HSE run on CaF2 in Fm-3m, Ti migration by the interstitial mechanism, path: the lowest for long-range travel, charge +2 (remark: the supercell may bias an open shell's anisotropy; not checked against measurements) finished: lowest principal value of the migration dipole tensor, P_saddle − ⟨P_ground⟩ with the ground state averaged over its orientations (positive when it dilates the lattice) = 0.8 eV, intermediate principal value of the saddle-point elastic dipole tensor relative to the orientation-averaged ground state (positive = expansive) = 6.8 eV, ΔP_max, largest principal elastic dipole of the transition state after subtracting the orientation-averaged ground-state dipole (positive for dilatation of the crystal) = 14.8 eV
GGA-PBEsol run on cubic Sc2O3, interstitial Ca diffusion, path: the lowest for long-range travel, charge +2 (remark: not checked against measurements) finished: lowest principal value of the migration dipole tensor, P_saddle − ⟨P_ground⟩ with the ground state averaged over its orientations (positive when it dilates the lattice) = -4.2 eV, intermediate principal value of the saddle-point elastic dipole tensor relative to the orientation-averaged ground state (positive = expansive) = 6.6 eV, ΔP_max, largest principal elastic dipole of the transition state after subtracting the orientation-averaged ground-state dipole (positive for dilatation of the crystal) = 15.9 eV
DD-r²SCAN run on theta-Al2O3 in C2/m, O-vacancy-assisted migration of O-site C, path: the lowest for long-range travel along one line, charge -2 (remark: a rival form or path lies close; not checked against measurements) finished: lowest principal value of the migration dipole tensor, P_saddle − ⟨P_ground⟩ with the ground state averaged over its orientations (positive when it dilates the lattice) = -16.2 eV, intermediate principal value of the saddle-point elastic dipole tensor relative to the orientation-averaged ground state (positive = expansive) = -4.1 eV, ΔP_max, largest principal elastic dipole of the transition state after subtracting the orientation-averaged ground-state dipole (positive for dilatation of the crystal) = 14.1 eV
GGA-PBEsol run on 3C-GaP, interstitial Sn diffusion, path: the lowest for long-range travel, charge +2 (remark: a rival form or path lies close; not checked against measurements) finished: lowest principal value of the migration dipole tensor, P_saddle − ⟨P_ground⟩ with the ground state averaged over its orientations (positive when it dilates the lattice) = -3.8 eV, intermediate principal value of the saddle-point elastic dipole tensor relative to the orientation-averaged ground state (positive = expansive) = -1.8 eV, ΔP_max, largest principal elastic dipole of the transition state after subtracting the orientation-averaged ground-state dipole (positive for dilatation of the crystal) = 2.9 eV
r²SCAN run on BN in F-43m, interstitial Pd diffusion, path: the lowest for long-range travel, charge 0 (remark: not checked against measurements) finished: lowest principal value of the migration dipole tensor, P_saddle − ⟨P_ground⟩ with the ground state averaged over its orientations (positive when it dilates the lattice) = -7.6 eV, intermediate principal value of the saddle-point elastic dipole tensor relative to the orientation-averaged ground state (positive = expansive) = -1.6 eV, ΔP_max, largest principal elastic dipole of the transition state after subtracting the orientation-averaged ground-state dipole (positive for dilatation of the crystal) = 4.1 eV
HSE run on rutile GeO2 in P42/mnm, V migration by the interstitial mechanism, path: the lowest for long-range travel along one line, charge +2 (remark: the supercell may bias an open shell's anisotropy; not checked against measurements) finished: lowest principal value of the migration dipole tensor, P_saddle − ⟨P_ground⟩ with the ground state averaged over its orientations (positive when it dilates the lattice) = -4.1 eV, intermediate principal value of the saddle-point elastic dipole tensor relative to the orientation-averaged ground state (positive = expansive) = 3.8 eV, ΔP_max, largest principal elastic dipole of the transition state after subtracting the orientation-averaged ground-state dipole (positive for dilatation of the crystal) = 12.1 eV
GGA-PBEsol run on rhombohedral LaAlO3 in R-3c, interstitial Si diffusion, path: the lowest for long-range travel, charge 0 (remark: rough, as the host's stress is far from linear; depends on the cell's size; a rival form or path lies close; not checked against measurements) finished: lowest principal value of the migration dipole tensor, P_saddle − ⟨P_ground⟩ with the ground state averaged over its orientations (positive when it dilates the lattice) = 0.8 eV, intermediate principal value of the saddle-point elastic dipole tensor relative to the orientation-averaged ground state (positive = expansive) = 10.5 eV, ΔP_max, largest principal elastic dipole of the transition state after subtracting the orientation-averaged ground-state dipole (positive for dilatation of the crystal) = 39.2 eV
GGA-PBEsol run on rock-salt MgO, interstitial Au diffusion, path: the lowest for long-range travel, charge -1 (remark: a rival form or path lies close; not checked against measurements) finished: lowest principal value of the migration dipole tensor, P_saddle − ⟨P_ground⟩ with the ground state averaged over its orientations (positive when it dilates the lattice) = -15.9 eV, intermediate principal value of the saddle-point elastic dipole tensor relative to the orientation-averaged ground state (positive = expansive) = 6.2 eV, ΔP_max, largest principal elastic dipole of the transition state after subtracting the orientation-averaged ground-state dipole (positive for dilatation of the crystal) = 13.5 eV
RPBE run on alpha-Ti, Ti-vacancy-assisted migration of Ti-site Nb, path: the lowest for long-range travel within one plane (remark: a rival form or path lies close; the same calculation in PBEsol missed its lab check) finished: lowest principal value of the migration dipole tensor, P_saddle − ⟨P_ground⟩ with the ground state averaged over its orientations (positive when it dilates the lattice) = -6.8 eV, intermediate principal value of the saddle-point elastic dipole tensor relative to the orientation-averaged ground state (positive = expansive) = -1.8 eV, ΔP_max, largest principal elastic dipole of the transition state after subtracting the orientation-averaged ground-state dipole (positive for dilatation of the crystal) = 6.1 eV
r²SCAN run on bcc Ta, interstitial He diffusion, path: the lowest for long-range travel (remark: the same calculation in PBEsol missed its lab check) finished: lowest principal value of the migration dipole tensor, P_saddle − ⟨P_ground⟩ with the ground state averaged over its orientations (positive when it dilates the lattice) = 0.0 eV, intermediate principal value of the saddle-point elastic dipole tensor relative to the orientation-averaged ground state (positive = expansive) = 0.2 eV, ΔP_max, largest principal elastic dipole of the transition state after subtracting the orientation-averaged ground-state dipole (positive for dilatation of the crystal) = 1.2 eV
GGA-PBEsol run on fcc Ni, Ni-vacancy-assisted migration of Ni-site Pd, path: the lowest for long-range travel (remark: a rival form or path lies close; the same calculation in RPBE missed its lab check) finished: lowest principal value of the migration dipole tensor, P_saddle − ⟨P_ground⟩ with the ground state averaged over its orientations (positive when it dilates the lattice) = -4.6 eV, intermediate principal value of the saddle-point elastic dipole tensor relative to the orientation-averaged ground state (positive = expansive) = 1.4 eV, ΔP_max, largest principal elastic dipole of the transition state after subtracting the orientation-averaged ground-state dipole (positive for dilatation of the crystal) = 7.9 eV
HSE run on zinc-blende GaSb in F-43m, interstitial B diffusion, path: the lowest for long-range travel, charge +1 (remark: a rival form or path lies close; not checked against measurements) finished: lowest principal value of the migration dipole tensor, P_saddle − ⟨P_ground⟩ with the ground state averaged over its orientations (positive when it dilates the lattice) = -1.6 eV, intermediate principal value of the saddle-point elastic dipole tensor relative to the orientation-averaged ground state (positive = expansive) = 3.2 eV, ΔP_max, largest principal elastic dipole of the transition state after subtracting the orientation-averaged ground-state dipole (positive for dilatation of the crystal) = 10.0 eV
r²SCAN run on anatase TiO2 in I4_1/amd, interstitial Fe diffusion, path: the lowest for long-range travel, charge +3 (remark: the supercell may bias an open shell's anisotropy; not checked against measurements) finished: lowest principal value of the migration dipole tensor, P_saddle − ⟨P_ground⟩ with the ground state averaged over its orientations (positive when it dilates the lattice) = -7.6 eV, intermediate principal value of the saddle-point elastic dipole tensor relative to the orientation-averaged ground state (positive = expansive) = 1.9 eV, ΔP_max, largest principal elastic dipole of the transition state after subtracting the orientation-averaged ground-state dipole (positive for dilatation of the crystal) = 4.4 eV
r²SCAN run on cubic Y2O3, interstitial In diffusion, path: the lowest for long-range travel, charge +3 (remark: not checked against measurements) finished: lowest principal value of the migration dipole tensor, P_saddle − ⟨P_ground⟩ with the ground state averaged over its orientations (positive when it dilates the lattice) = -5.8 eV, intermediate principal value of the saddle-point elastic dipole tensor relative to the orientation-averaged ground state (positive = expansive) = 4.7 eV, ΔP_max, largest principal elastic dipole of the transition state after subtracting the orientation-averaged ground-state dipole (positive for dilatation of the crystal) = 18.2 eV
HSE run on cubic diamond (C), C-vacancy-assisted migration of C-site Bi, path: the lowest for long-range travel, charge -1 (remark: depends on the cell's size; the same calculation in r2SCAN missed its lab check) finished: lowest principal value of the migration dipole tensor, P_saddle − ⟨P_ground⟩ with the ground state averaged over its orientations (positive when it dilates the lattice) = -32.0 eV, intermediate principal value of the saddle-point elastic dipole tensor relative to the orientation-averaged ground state (positive = expansive) = 30.8 eV, ΔP_max, largest principal elastic dipole of the transition state after subtracting the orientation-averaged ground-state dipole (positive for dilatation of the crystal) = 52.4 eV
r²SCAN run on Au in Fm-3m, In migration by the vacancy mechanism, path: the lowest for long-range travel, on Au's site, paired with a vacancy of Au (remark: a rival form or path lies close; the same calculation in PBEsol missed its lab check) finished: lowest principal value of the migration dipole tensor, P_saddle − ⟨P_ground⟩ with the ground state averaged over its orientations (positive when it dilates the lattice) = 1.0 eV, intermediate principal value of the saddle-point elastic dipole tensor relative to the orientation-averaged ground state (positive = expansive) = 1.4 eV, ΔP_max, largest principal elastic dipole of the transition state after subtracting the orientation-averaged ground-state dipole (positive for dilatation of the crystal) = 5.8 eV
r²SCAN run on body-centered cubic Nb, Nb-vacancy-assisted migration of Nb-site Au, path: the lowest for long-range travel (remark: an unconfirmed saddle; the same calculation in PBEsol missed its lab check) finished: lowest principal value of the migration dipole tensor, P_saddle − ⟨P_ground⟩ with the ground state averaged over its orientations (positive when it dilates the lattice) = -4.8 eV, intermediate principal value of the saddle-point elastic dipole tensor relative to the orientation-averaged ground state (positive = expansive) = 3.6 eV, ΔP_max, largest principal elastic dipole of the transition state after subtracting the orientation-averaged ground-state dipole (positive for dilatation of the crystal) = 3.6 eV
HSE run on zircon-type ZrSiO4, interstitial Br diffusion, path: the lowest for long-range travel along one line, charge +1 (remark: a rival form or path lies close; not checked against measurements) finished: lowest principal value of the migration dipole tensor, P_saddle − ⟨P_ground⟩ with the ground state averaged over its orientations (positive when it dilates the lattice) = -7.0 eV, intermediate principal value of the saddle-point elastic dipole tensor relative to the orientation-averaged ground state (positive = expansive) = 0.1 eV, ΔP_max, largest principal elastic dipole of the transition state after subtracting the orientation-averaged ground-state dipole (positive for dilatation of the crystal) = 20.1 eV
GGA-PBEsol run on zinc-blende ZnS in F-43m, Cl migration by the interstitial mechanism, path: the lowest for long-range travel, charge -1 (remark: not checked against measurements) finished: lowest principal value of the migration dipole tensor, P_saddle − ⟨P_ground⟩ with the ground state averaged over its orientations (positive when it dilates the lattice) = -10.7 eV, intermediate principal value of the saddle-point elastic dipole tensor relative to the orientation-averaged ground state (positive = expansive) = -6.0 eV, ΔP_max, largest principal elastic dipole of the transition state after subtracting the orientation-averaged ground-state dipole (positive for dilatation of the crystal) = 7.8 eV
HSE run on zinc-blende InP in F-43m, P-vacancy-assisted migration of P-site N, path: the lowest for long-range travel, charge -1 (remark: a rival form or path lies close; the same calculation in r2SCAN missed its lab check) finished: lowest principal value of the migration dipole tensor, P_saddle − ⟨P_ground⟩ with the ground state averaged over its orientations (positive when it dilates the lattice) = -7.3 eV, intermediate principal value of the saddle-point elastic dipole tensor relative to the orientation-averaged ground state (positive = expansive) = 5.9 eV, ΔP_max, largest principal elastic dipole of the transition state after subtracting the orientation-averaged ground-state dipole (positive for dilatation of the crystal) = 12.8 eV